First-principles data

ordered Cs2SnBr1.5Cl0.5I2 (C2/m, monoclinic) by r2SCAN → formation energy -1.57 eV per atom
Cr3Ni12Zn (P4/mmm, tetragonal) by MACE-MPA-0 (machine-learned potential) → formation energy -0.05 eV per atom
ScAuGa (P63/mmc) by PBEsol → formation energy -0.78 eV per atom
Ag3Zn3Al (P63/m) by PBEsol → formation energy -0.08 eV per atom
La2Pt2GaGe5 (Amm2, orthorhombic) by PBEsol → formation energy -0.82 eV per atom
CaCdPH (P6_3mc, hexagonal) by HSE06 → formation energy -0.64 eV per atom
monoclinic V6C5 (C2/m) by vdW-DF-C09 (remark: doubtful: it includes the strain energy of another functional's geometry) → formation energy -0.69 eV per atom
Sn5Ge3P8 (Cm) by rev-vdW-DF2 → formation energy 0.06 eV per atom
La4AsTe3 (I4/mmm) by HSE06 → formation energy -1.83 eV per atom
NbSe2Br2 (C2/m, monoclinic) by MS1 (remark: doubtful: it includes the strain energy of another functional's geometry) → formation energy -0.81 eV per atom
CeCuAl (P-62m, hexagonal) by r2SCAN (remark: doubtful) → formation energy -0.36 eV per atom
Hf2TiS4Se2 (C2/m, monoclinic), 2D sheet, 1L by optPBE-vdW (remark: doubtful: it includes the strain energy of another functional's geometry) → formation energy -1.46 eV per atom